When lead tin telluride (Pb5Sn2Te7) in Immm, #71 (Immm chemical order, 29% hetero-pairs) is calculated with r2SCAN meta-GGA, the calculated density is 7.517 g/cm3, the average nearest-neighbor distance is 3.222 Å, the unit-cell parameter a is 4.587 Å, the b-axis length is 6.490 Å and the lattice parameter c is 32.15 Å.
When C2H6N4Se2 in P21/c (at 4.5 GPa) is calculated with PET-MAD-S 1.6+D3(BJ) (machine-learned potential) (remark: doubtful: it relaxed to a cell whose proportions differ from the given one's by over 8%; without LO-TO splitting), the highest optical phonon frequency at Γ is 3311 1/cm.
We ran HSE06 hybrid DFT on Li2ThBi2 in P-3m1 and found that its calculated minimum direct band gap is 1.313 eV, its arithmetic mean of the Voigt and Reuss shear moduli is 24.67 GPa, its Young's modulus (Voigt–Reuss–Hill average) is 61.36 GPa, its c11 is 80.76 GPa, its c12 is 20.56 GPa and its c13 is 22.91 GPa.
When nickel silicide (NiSi) in Pmmn, #59 (strained +2.25% in shear between [001] and [010]) is calculated with WC, the electronic density of states near the Fermi level (within about 0.2 eV) is 0.281 states/eV per atom, the mean Fermi velocity ⟨v_F⟩ is 5.835 10⁵ m/s, the energy difference ΔE with respect to the unstrained lattice is 2.235 meV/atom and the shear stress component is 2.806 GPa.
We ran r2SCAN meta-GGA on Ru3OsTe4Se4 in C2/m, #12 and found that its volume per atom is 21.0 Å3/atom.
We ran r2SCAN meta-GGA on vanadium chromium silicide (V2CrSi6) in C222, #21 (ε_biax = +3% in the (100) plane) and found that its calculated bandgap energy is 0.00 eV.
We ran r2SCAN meta-GGA on the Au-Ag-Sn compound Au4Ag2Sn3 in C2/m, #12 and found that its frequency of the lowest Γ-point optical mode (negative values denote imaginary frequencies) is 18.88 1/cm.
We ran DFT (PBEsol) on the Lu-Fe-In compound Lu2FeIn in P4/mmm, #123 (in the unit cell of Sc2FeIn) and found that its reflectivity at 589 nm is 50.00 %, its refractive index at a wavelength of 589 nm is 3.520, its extinction coefficient at 589 nm is 2.780, its refractive index at a wavelength of 193 nm is 1.407 and its extinction coefficient at 193 nm is 2.325.
When Cu2NF in I41/amd, #141 is calculated with r2SCAN meta-GGA (remark: doubtful), the E_form is -0.21 eV atom⁻¹.
We ran DFT (PBEsol) on Sc3CoPt2 in P4/mmm (+1.5% biaxial strain in the (001) plane, other dimensions held) (remark: doubtful) and found that its net magnetization is 0.07 μ_B/atom.
We ran DFT-LDA on manganese cobalt boride (Mn2Co21B6) in Fm-3m, #225 (ε_biax = +1.5% in the (001) plane) and found that its net magnetization is 0.75 μ_B/atom.
We ran PET-OMat-S (machine-learned potential) on the Mn-Pt-Ni compound Mn5PtNi2 in I4/mmm, #139 (remark: without LO-TO splitting) and found that its highest optical phonon frequency at Γ is 253 1/cm.
We ran r2SCAN meta-GGA on lanthanum tantalum oxide (LaTaO4) in Pbca, #61 (ε_biax = +1.2% in the (001) plane) and found that its electron band mass is 0.68 m_0.
We ran DFT-LDA on HfAg in P4/nmm (+2.25% shear strain between [100] and [001]) and found that its electronic density of states near the Fermi level (within about 0.2 eV) is 0.536 states/eV per atom and its mean Fermi velocity ⟨v_F⟩ is 4.907 10⁵ m/s.
When the Sr-Mn-Sn compound SrMnSn in P4/nmm, #129 (pressure: 0.5 GPa) is calculated with PBEsol+DMFT, the calculated bandgap energy is 0.00 eV.
We ran LAK on Ga2AlB2N5 in R3m, #160 and found that its volume per atom is 9.2 Å3/atom.
When C12H7NO3 in P-1, #2 (pressure: 1 GPa) is calculated with HSE06+D3, the distance from C to its farthest first-shell neighbor is 1.444 Å and the volumetric strain is -6.549 %.
We ran DFT-LDA on strontium magnesium germanide (SrMgGe4) in P6/mmm, #191 (remark: doubtful) and found that its electronic density of states near the Fermi level (within about 0.2 eV) is 0.390 states/eV per atom.
We ran r2SCAN meta-GGA on the Pd-Ag-Zn-Ga compound Pd4Ag2ZnGa in P4/mmm, #123 (in the unit cell of Pd4Ag2ZnHg) and found that its electronic density of states near the Fermi level (within about 0.2 eV) is 0.282 states/eV per atom.
When Hg2SnGeAs3P in P1 is calculated with r2SCAN meta-GGA, the unit-cell parameter a is 5.987 Å, the b-axis length is 6.009 Å, the lattice parameter c is 7.169 Å, the calculated density is 6.732 g/cm3 and the average nearest-neighbor distance is 2.465 Å.
We ran LDA+U on C6H14Fe2N4O4Se2 in P-1, #2 (remark: doubtful) and found that its electron band mass is 8.89 m_0.
We ran HSE06 hybrid DFT on barium iron oxide (Ba2Fe2O5) in P4/mmm, #123 (spiral magnetic structure, 90° turn angle) (remark: doubtful) and found that its calculated bandgap energy is 0.37 eV.
We ran r2SCAN meta-GGA on the Zn-Y-Pd compound ZnY2Pd3 in P4/mmm, #123 (remark: doubtful: the k-mesh, or the interpolation on it, may be too coarse) and found that its unit-cell parameter a is 3.434 Å, its lattice parameter c is 9.652 Å, its average nearest-neighbor distance is 2.851 Å, its minimum distance from Pd to its nearest neighbors is 2.690 Å and its distance from Pd to its farthest first-shell neighbor is 3.002 Å.
We ran r2SCAN meta-GGA on strontium silver zinc phosphide (Sr3Ag2Zn2P4) in P-3m1, #164 (ε_biax = -2.4% in the (10-10) plane) and found that its lattice parameter c is 15.02 Å, its calculated density is 5.139 g/cm3, its average nearest-neighbor distance is 2.625 Å, its minimum distance from Ag to its nearest neighbors is 2.459 Å, its distance from Ag to its farthest first-shell neighbor is 2.478 Å and its ε_zz (z normal to the (10-10) plane) is 1.439 %.
When ordered Hf0.25Zr0.75O2 in R-3m, #166 is calculated with GW (G0W0 from r2SCAN), the calculated bandgap energy is 4.91 eV.
When Al6S2OSe6 in Imm2, #44 is calculated with HSE06 hybrid DFT, the volume per atom is 24.1 Å3/atom.
When SrGaTaO5 in C2/c is calculated with mBEEF, the volume per atom is 13.8 Å3/atom.
We ran r2SCAN meta-GGA on ordered Si0.5Sn0.5 in P63mc, #186 and found that its c33 is 136.8 GPa, its c44 is 36.17 GPa, its Hill-averaged Poisson ratio is 0.229, its theoretical Vickers hardness (H_v, empirical model) is 6.349 GPa, its longitudinal sound speed in the polycrystalline material is 5.167 km s⁻¹ and its polycrystalline shear wave velocity is 3.064 km s⁻¹.
When the Ag-Cu-In compound AgCuIn in I4/mmm, #139 is calculated with PBEsol+D3(BJ), the volume per atom is 16.7 Å3/atom.
When rubidium silver carbide (RbAgC2) in P42/mmc, #131 (in the unit cell of CsAgC2) is calculated with r2SCAN meta-GGA (remark: doubtful), the hole eff. mass (directional harmonic avg.) is 1.204 m_0.
When In3GaS4 in P3m1 (on the lattice of In3GaSe4) is calculated with HSE06 hybrid DFT, the calculated minimum direct band gap is 1.132 eV.
We ran SevenNet-l3i5 (machine-learned potential) on the Fe-Pt-Ni compound Fe3Pt2Ni in P3m1, #156 and found that its frequency of the lowest Γ-point optical mode (negative values denote imaginary frequencies) is 42.02 1/cm.